First-principles data

Compound & Method & Remark & Calculated Tauc gap [eV] \\
\hline
melt-quenched amorphous Ge33Sb17S28Te22 & r2SCAN with HSE06's shift & a learned potential made the glass; this method failed a lab check: Tauc gap, between like materials & 0.577 \\
melt-quenched amorphous Ge45Sb16Te39 & r2SCAN with HSE06's shift & a learned potential made the glass; this method failed a lab check: Tauc gap, between like materials & 0.321 \\
amorphous Ge28Sn6Se66 & r2SCAN with HSE06's shift & a learned potential made the glass; this method failed a lab check: Tauc gap, between like materials & 1.450 \\
amorphous As18Ge11S42Se29 & r2SCAN with HSE06's shift & a learned potential made the glass; this method failed a lab check: Tauc gap, between like materials & 2.027 \\